Simulation summary

compound	system	method	remark	result
hydroxylated monoclinic HfO2 (-111) with terminal and bridging OH densities of 2.3 and 2.3 nm⁻² respectively	reaction O-H* + SnBr4 → O-SnBr3* + HBr (first ligand exchange), 1.31 nm² surface cell	HSE06-D3(BJ)//r²SCAN+rVV10	not checked against measurements	binding energy of the reactant to the surface (negative if bound) -1.96 eV; ΔE_rxn (separated reactants → separated products) -0.68 eV; E(separated products) − E(separated reactants) at the best site found -0.81 eV; energy of reaction with all products still adsorbed, relative to the isolated reactants -1.36 eV; desorption energy of the gas-phase product 0.68 eV
dimerized silicon (100)-(2×1) with one Si–H bond per dimer atom	reaction Si-H* + GaEt3 → Si-Et* + GaHEt2 (ligand's swap with surface hydrogen), 1.18 nm² surface cell	HSE06-D3(BJ)//r²SCAN+rVV10 with a ωB97M-V cluster correction	not checked against measurements	binding energy of the reactant to the surface (negative if bound) -0.69 eV; ΔE_rxn (separated reactants → separated products) -0.26 eV; energy of reaction with all products still adsorbed, relative to the isolated reactants -0.76 eV; desorption energy of the gas-phase product 0.50 eV
SiO2(101) (α-cristobalite, 4.9 single silanols/nm²)	reaction O-SiH3* + glycol → O-SiH2(OCH2CH2OH)* + H2 (co-reactant's ligand exchange; following O-H* + SiH3(NiPr2) → O-SiH3* + HNiPr2; the grafted Si is bonded to one O of the surface), 1.63 nm² surface cell	r²SCAN+rVV10	not checked against measurements	binding energy of the reactant to the surface (negative if bound) -1.09 eV; ΔE_rxn (separated reactants → separated products) -1.53 eV; E(separated products) − E(separated reactants) at the best site found -1.68 eV; energy of reaction with all products still adsorbed, relative to the isolated reactants -1.58 eV; desorption energy of the gas-phase product 0.05 eV
α-Al2O3(0001) bearing 15.3 bridging OH per nm² (hydroxylated)	reaction O-H* + Y(MeCp)3 → O-Y(MeCp)2* + MeCpH (first ligand exchange), 1.37 nm² surface cell	rev-vdW-DF2//r²SCAN+rVV10	not checked against measurements; a ligand has slipped in that state	binding energy of the reactant to the surface (negative if bound) -0.88 eV
H-covered Ge(001)-2×1	reaction GeH3(g) + H* → GeH4(g) (abstraction by a radical) at a surface Ge atom, 2.56 nm² cell	rev-vdW-DF2//r²SCAN+rVV10	not checked against measurements	E_ads of the unreacted molecule (negative = bound) -0.16 eV; ΔE_rxn from the separated reactants to the separated products -0.67 eV; E(adsorbed products) − E(separated reactants), before desorption -0.88 eV; desorption energy of the gaseous product 0.21 eV
hydroxylated bixbyite In2O3(111) surface with a bridging OH density of 3.4 nm⁻²	reaction O-Sn(OMe)3* + H2O → O-Sn(OH)(OMe)2* + MeOH (co-reactant's ligand exchange; following O-H* + Sn(OMe)4 → O-Sn(OMe)3* + MeOH; the grafted Sn is bonded to two O of the surface), surface cell area 1.78 nm²	r²SCAN+rVV10	not checked against measurements	E_ads of the unreacted molecule (negative = bound) -1.34 eV; ΔE_rxn from the separated reactants to the separated products 0.10 eV; energy of the separated products relative to the separated reactants, at the best site found 0.03 eV; E(adsorbed products) − E(separated reactants), before desorption -0.40 eV; desorption energy of the gaseous product 0.51 eV
clean GaP(110)	reaction Bi(CH3)3(g) → Bi(CH3)2* + CH3* (dissociative adsorption; Bi(CH3)2 goes to the P atom and CH3 to the Ga atom) at two bonded surface atoms (bare Ga and bare P), 1.25 nm² cell	rev-vdW-DF2//r²SCAN+rVV10	not checked against measurements	binding energy of the reactant to the surface (negative if bound) -0.84 eV; ΔE from reactants at infinite separation to product -1.48 eV
clean AlAs(110)	reaction H2S(g) → SH* + H* (dissociative adsorption; SH goes to the Al atom and H to the As atom) at two bonded surface atoms (bare Al and bare As), 1.36 nm² cell	rev-vdW-DF2//r²SCAN+rVV10	not checked against measurements	binding energy of the reactant to the surface (negative if bound) -1.00 eV; ΔE from reactants at infinite separation to product -1.16 eV
unpassivated GaAs(110) surface	etch step *Ga + *AsH2 + HCl(g) → *Ga-Cl + AsH3(g) (HCl turning AsH2 into AsH3; once the site has reacted with 2 HCl), 1.35 nm² supercell	HSE06-D3(BJ)//r²SCAN+rVV10	not checked against measurements	adsorption energy ΔE_ads of the unreacted species (more negative = more strongly bound) -0.55 eV; ΔE (separated reactants → separated products) 0.93 eV; ΔEr for the most favorable site identified (isolated reactants → isolated products) -0.33 eV; reaction energy ΔEr (free reactants to adsorbed products, desorption excluded) -0.18 eV
amorphous InGaZnO4 with 6.9 OH per nm²	reaction OH* + AcOH → OAc* + H2O (surface group's replacement), 1.16 nm² cell	rev-vdW-DF2//r²SCAN+rVV10	not checked against measurements; one patch of a glass that a learned potential made	binding energy of the reactant to the surface (negative if bound) -1.18 eV; ΔE_rxn (separated reactants → separated products) -0.52 eV; E(separated products) − E(separated reactants) at the best site found -0.54 eV; energy of reaction with all products still adsorbed, relative to the isolated reactants -1.17 eV; desorption energy of the gas-phase product 0.66 eV
(111) surface of diamond covered with hydrogen except at the reaction site	reaction H(g) + CH3* → CH4(g) (abstraction by a radical) at a surface C atom, with an H-terminated C neighbour, 0.88 nm² supercell	rev-vdW-DF2//r²SCAN+rVV10	not checked against measurements	E_ads of the unreacted molecule (negative = bound) -0.03 eV; ΔE_rxn from the separated reactants to the separated products -1.21 eV; E(adsorbed products) − E(separated reactants), before desorption -1.33 eV; desorption energy of the gaseous product 0.12 eV
clean GaSb (110)	reaction SiH4(g) → SiH3* + H* (dissociative adsorption; SiH3 goes to the Ga atom and H to the Sb atom) at two bonded surface atoms (bare Ga and bare Sb), surface cell area 1.58 nm²	RPBE//r²SCAN+rVV10	not checked against measurements	E_ads of the unreacted molecule (negative = bound) 0.12 eV; overall reaction energy, from the separated reactants to the product 0.70 eV; reaction energy at the most stable site found, from separated reactants to product 0.13 eV
a-Si3N4 with coverages of 4.3 nm⁻² for F and 4.3 nm⁻² for NH	etch step (*N)SiF3 + H(g) → *N• + SiHF3(g) (H• breaking the last Si-N back bond, from the Si side; once the site has reacted with 2 HF), reactive Si starting with F, F, F, N neighbours at 1.57, 1.58, 1.58, 1.67 Å, losing its 1.67 Å bond, 1.16 nm² simulation cell	RPBE//r²SCAN+rVV10	not checked against measurements; one patch of a glass that a learned potential made; one site of one small amorphous model; the surface is metastable, as it has a lower form	adsorption energy ΔE_ads of the unreacted species (more negative = more strongly bound) 0.09 eV
hydroxylated β-Ga2O3(010) with a terminal-OH coverage of 5.8 per nm² and a bridging-OH coverage of 5.8 per nm²	reaction O-H* + AlMe3 → O-AlMe2* + CH4 (first ligand exchange), surface cell area 1.37 nm²	HSE06-D3(BJ)//r²SCAN+rVV10	not checked against measurements	E_ads of the unreacted molecule (negative = bound) -1.54 eV; ΔE_rxn from the separated reactants to the separated products -3.03 eV; energy of the separated products relative to the separated reactants, at the best site found -3.11 eV; E(adsorbed products) − E(separated reactants), before desorption -3.23 eV; desorption energy of the gaseous product 0.20 eV
otherwise H-saturated 3C-SiC(001)-2×1 slab	reaction SiH2Cl2(g) → SiH2Cl* + Cl* (dissociative adsorption) at the two atoms of one dimer (bare Si and bare Si), surface cell area 1.52 nm²	HSE06-D3(BJ)//r²SCAN+rVV10	not checked against measurements	E_ads of the unreacted molecule (negative = bound) -0.77 eV; overall reaction energy, from the separated reactants to the product -3.36 eV